Calculated properties

We ran r²SCAN on a Ga atom (bonded to 4 O; 2.84 Å from the defect) at an O vacancy holding two H (charge +2; as one H on metal and a hydroxyl; the missing O was bonded to 3 Ga; nearest metals Ga at 1.6 Å, Ga at 2.6 Å, Ga at 3.0 Å, Ga at 3.3 Å and Ga at 3.3 Å) in amorphous Ga-Zn mixed oxide with a molar Ga-to-Zn ratio of 5:1 (remark: not checked against measurements; a learned potential made the glass; without the cell's charged background, about 0.2 eV higher per unit of positive charge; with the core hole its sign may differ) and found that its initial-state Ga 1s binding energy relative to the average for gallium in the defect-free film is 0.18 eV and its Ga 1s BE shift (initial state only, same atom, defective minus pristine) is 0.16 eV.

We ran r²SCAN on a Ga atom (bonded to 5 O; 3.52 Å from the defect) at an O vacancy (charge 0; the missing O was bonded to 3 Ga; nearest metals Ga at 1.7 Å, Ga at 2.2 Å, Ga at 2.2 Å, Ga at 3.4 Å and Ga at 3.5 Å) in amorphous In-Ga mixed oxide with a molar In-to-Ga ratio of 1:5 (remark: not checked against measurements; a learned potential made the glass; includes a lasting rearrangement of the glass; with the core hole its sign may differ) and found that its initial-state Ga 1s binding energy relative to the average for gallium in the defect-free film is 0.46 eV and its Ga 1s BE shift (initial state only, same atom, defective minus pristine) is 0.53 eV.